| formula | space group | system | functional | remark | calculated Eg [eV] | observed |
|---|---|---|---|---|---|---|
| Ta2WNbP4 | P-6m2 | - | AM05 | - | 0.00 | - |
| ScBiSe3 | P21/m | - | WC | - | 0.93 | - |
| KAgO | P4/nmm | - | r²SCAN0 | - | 2.17 | - |
| C2Si3 | R3m | - | HSE06 | - | 0.00 | - |
| Ca2Sn2SbP | P4mm | - | HSE06 | - | 0.00 | - |
| MgCdPd3Si | R3m | - | HSE06 | - | 0.00 | - |
| L12 NbIr3 | - | +1% uniaxial strain parallel to [111] | OFR2 | - | 0.00 | - |
| NbRu2RhAl2 | P2/m | - | HISS | - | 0.00 | - |
| SrCo2In2 | I4/mmm | - | PBEsol | - | 0.00 | - |
| Sc2S3 | R-3c | (11-20) plane strained biaxially by -0.8% | RS-DDH | - | 2.51 | unstrained Sc2S3 (Fddd): band gap 2.8 eV |
| RbSrCO3F | P-6m2 | - | PBEsol | - | 4.24 | - |
| HgMg4Se4Te | Imm2 | - | HSE06 | - | 2.12 | - |
| K2NbRuO6 | P4/mmm | - | HSE06 | doubtful | 0.80 | - |
| YSc5WO12 | P1 | (001) plane strained biaxially by -1% | PBEsol | - | 3.27 | - |
| Mg2STe | P3m1 | (0001) plane strained biaxially by +2.25%, remaining dimensions unchanged | r2SCAN | - | 2.13 | - |
| Cd3Hg2ZnS6 | P3m1 | - | HISS+SOC | - | 1.73 | - |